DFT results

## bare TiN(100) slab, tetrakis(dimethylamido)zirconium adsorbed, lateral cell area 1.16 nm², under 10 Pa of gas
transition-state theory on rev-vdW-DF2//r2SCAN+rVV10 results
remark: not checked against measurements
log10 of the equilibrium fractional coverage by the intact molecule, ignoring reactions (250 °C): 0.0

## gaseous HCOOH
PBE0-D3(BJ) results
shortest C-O distance: 1.190 Å
longest C-O distance: 1.33 Å
C-H distance: 1.10 Å
O-H distance: 0.97 Å

## corundum (aluminum(III) oxide), H in an interstitial position next to C at the O position, charge 0, spin 1/2, about C1 symmetry, nucleus: O with 4 Al at 1.87 to 1.99 Å, 2.7 Å from the atom with the most spin
PBEsol on HSE06 geometries results
isotropic ¹⁷O hyperfine coupling a: -20.0 MHz
axial ¹⁷O hyperfine coupling b (A∥ = a + 2b): -7.32 MHz
quadrupole coupling eQVzz/h of ¹⁷O: 2.13 MHz
net spin on the atom (in its Voronoi cell): 0.044 electrons

## MoO3(C2H2O3)²⁻ (aq), distorted trigonal bipyramidal, singlet, ligand bound by 1 alcohol O and 1 carboxyl O; ligand, in any protonation state: glycolate
B3LYP-D4/C-PCM with no outer waters results
bond length from Mo to the ligand's alcohol O: 1.969 Å
bond length from Mo to the ligand's carboxyl O: 2.339 Å
bond length from Mo to oxo: 1.747 Å

## an O vacancy near the interface of amorphous HfO2 on amorphous In2O3, 5.5 Å into the amorphous HfO2 from interface 2, at a site bonded to 4 Hf, Fermi level at the VBM of amorphous In2O3, against O2 molecules
HISS results
remark: one site in one model; a lower structure may be missing; not checked against measurements
formation energy (charge +2): -3.06 eV

## amorphous In-Zn oxide (In:Zn = 1:3), Zn atom (bonded to 4 O; to 5 O without the defect; 2.45 Å from the defect) at an O vacancy (charge +2; the missing O was bonded to 2 In and 2 Zn; nearest metals Zn at 1.8 Å, Zn at 2.4 Å, In at 2.6 Å, Zn at 2.6 Å and In at 2.7 Å)
r²SCAN results
remark: not checked against measurements; a learned potential made the glass; without the cell's charged background, about 0.2 eV higher per unit of positive charge; with the core hole its sign may differ
initial-state Zn 1s binding-energy shift (relative to its element's mean in the defect-free film): 0.65 eV
initial-state Zn 1s binding-energy shift (relative to the same atom without the defect): 0.46 eV

## Cl substituting for Al at the Σ5 (310)[001] symmetric tilt grain boundary in L12 Al3Sc, substituting for Al 1.3 Å from the boundary plane, one solute atom per 1.06 nm²
r²SCAN results
remark: not checked against measurements; the solute relaxes over 1 Å off that site
segregation energy from a substitutional site in bulk Al3Sc (negative if bound): -1.80 eV

## [Zn(C2H4N4)(H2O)5]²⁺ dissolved in water, octahedral, singlet, ligand bound by 1 ring N, protonated at ring N; ligand, in any protonation state: 3-amino-1,2,4-triazole
ωB97M-V/SMD//B3LYP-D4 with no outer waters results
intrinsic atomic orbital charge on Zn: 1.56 e
intrinsic atomic orbital charge on the 3-amino-1,2,4-triazole ligand: 0.09 e
mean intrinsic atomic orbital charge per water ligand: 0.07 e
intrinsic atomic orbital charge on the most positive H: 0.435 e

## CrB-type niobium monoboride, structure optimized with r2SCAN, axes chosen so that b > a > c
HSE06 results
ballistic conductance per area (across the (111) plane): 0.497 ×10¹⁵ S/m²

## 0.5 ML O(3-fold hollow)/Mo(110)-(2×1), C atom (bonded to 3 H and C) of intact adsorbed EtI, surface concentration Γ = 0.89 nm⁻²
PBEsol ΔSCF on r2SCAN+rVV10 geometries results
remark: its lab check passed, but had no case like this
core-level C 1s binding energy (from the Fermi level, calibrated to one measured line): 284.96 eV

## clean (110) surface of NiAl, Ru atom (in a molecule with no bond to the surface; bonded to 10 C) of intact adsorbed Ru(EtCp)2, surface concentration Γ = 1.08 nm⁻²
r2SCAN on r2SCAN+rVV10 geometries results
remark: the hole is probably overscreened in this small cell; a charge-transfer final state, so the main line may lie higher
Bader charge of Ru (with the core hole, counting its charge): 0.34 e
adsorbate's gain of Bader electrons with the core hole (which overstates the charge transfer): 0.43

## phosphorus–lutetium neutral-atom pair in isolation, lowest state found, E(AB) − E(A) − E(B)
scalar-relativistic LDA results
remark: not checked against measurements
interaction energy (0.6 Å apart): 811.7 eV
interaction energy (0.7 Å apart): 474.7 eV
interaction energy (0.8 Å apart): 292.9 eV
interaction energy (0.9 Å apart): 184.6 eV
interaction energy (1 Å apart): 116.3 eV
interaction energy (1.1 Å apart): 72.93 eV

## lithium–bromine neutral-atom pair in isolation, lowest state found, head-on (180° c.m. scattering), c.m. energies
scalar-relativistic PBE0 results
remark: not checked against measurements
distance of closest approach (at 1000 eV): 0.2848 Å
distance of closest approach (at 3000 eV): 0.1678 Å

## hydroxylated wurtzite ZnO(0001) with a bridging OH density of 5.6 × 10¹⁴ cm⁻², C atom (in C2H5O3Zn; bonded to 2 H, O and C) of the adsorbed product of the step O-ZnEt* + O3 → O-Zn(CH2CH2-OOOH)* (earlier: ZnEt2 binds at O-H and loses Et as C2H6), surface concentration Γ = 0.92 nm⁻²
PBEsol ΔSCF on r2SCAN+rVV10 geometries results
remark: its lab check passed, but had no case like this; the slab has an unscreened polarization field; the slab's own field lowers the top's lines by roughly 0.2 eV against the substrate's; the product may have lower forms
core-level C 1s binding energy (from the vacuum level of the adsorbate-free surface, calibrated to one measured line): 289.74 eV

## gas-phase dissociative ionization e⁻ + Zn(OH)(Me-amd) → Zn(Me-amd) + OH⁺ + 2 e⁻, Me-amd: N,N'-dimethylacetamidinato
r2SCAN-D4//ωB97X-D3(BJ) results
remark: not checked against measurements
thermochemical threshold energy at 0 K: 17.11 eV

## the reaction CH3O* → HCHO* + H* on Ni(111)
optB88-vdW//rev-vdW-DF2 results
remark: not checked against measurements
reaction energy (each species adsorbed separately): 0.31 eV

## GaN(10-10), with one F on each top Ga and one H on each top N, etch step *GaF + *N + HF(g) + H2O(g) → *GaF-F + *N-H + H2O(g) (HF splitting its H-F bond over GaF and N, with H2O as the proton's relay), 0.99 nm² surface cell
r2SCAN+rVV10 results
length of the new Ga-F bond in the product: 1.77 Å
length of the new N-H bond in the product: 1.01 Å

## SiMe3(OMe) adsorbed on amorphous SiO2 with 4.1 Si-CH3 per nm², molecular adsorption, coverage 0.69 nm⁻²
RPBE-D3//r2SCAN+rVV10 results
remark: not checked against measurements; one small patch, and a learned potential made the glass
adsorption energy (negative if bound): -0.55 eV

## P on the Si site at the (131) twin boundary in C54 TiSi2, one solute per 0.73 nm² of boundary, lattice parameters ordered a < b < c
RPBE results
remark: not checked against measurements
Rice-Wang change in the work of separation per solute atom (negative if embrittling) (solute left where the cleavage finds it): -0.30 eV

## F atom elimination from CFClBrI upon gas-phase electron capture to leave the CClBrI⁻ anion
ωB97M-V//ωB97X-D3(BJ) results
remark: not checked against measurements
thermochemical threshold energy at 0 K: 2.20 eV

## otherwise bare GaP(001)-(2×4) with surface heterodimers, reaction CH3* + H* → CH4(g) (recombinative desorption) at the two atoms of one dimer (Ga-CH3 and P-H), 2.36 nm² surface cell
ωB97M-V//r2SCAN+rVV10 results
remark: not checked against measurements; the surface rearranged as it relaxed
reaction energy (to the separated products): 0.21 eV
reaction energy (to the adsorbed products, before desorption): 0.06 eV
desorption energy of the gaseous product: 0.15 eV

## the reaction CH3NC(CH3)(O)NCH3* → CH3NC(CH3)O* + CH3N* on Ru(10-11)
harmonic transition-state theory on optB88-vdW//rev-vdW-DF2 results
remark: the same calculation in rev-vdW-DF2 missed its lab check on barriers
log10 of the forward rate constant in s⁻¹ (200 °C): 8.7
log10 of the forward rate constant in s⁻¹ (300 °C): 9.6
log10 of the forward rate constant in s⁻¹ (400 °C): 10.2
log10 of the backward rate constant in s⁻¹ (300 °C, per site at unit coverages): -3.7

## (001)-oriented ferroelectric PbTiO3 film (P4mm) sandwiched between short-circuited ruthenium-terminated RuAl(001) electrodes, 17 cation layers, TiO2-terminated, CsCl-type RuAl strained to match the film, abrupt interfaces, single domain
PBEsol with a finer k-mesh on r2SCAN+rVV10 geometries results
remark: the same calculation in HSE06 missed its lab check; the electrode is strained by up to 8.0%; carriers spilled into the film in r2SCAN+rVV10, so barriers and fields reflect a pinned band edge, not the interface
electron barrier (interface that the polarization points away from): 0.48 eV
electron barrier (interface that the polarization points toward): -0.19 eV
hole barrier (interface that the polarization points away from): 1.18 eV
hole barrier (interface that the polarization points toward): 1.85 eV

## perovskite-phase CaTiO3 with 1 yttrium and 1 tantalum co-substituted for titanium in every 8 formula units, lowest-energy config. found, stress = 0, SG P1, pseudocubic a ≤ b ≤ c
LDA results
remark: the same calculation in PBEsol on the r2SCAN+rVV10 structure missed its lab check
optical permittivity along a: 5.67
optical permittivity along b: 5.68
optical permittivity along c: 5.51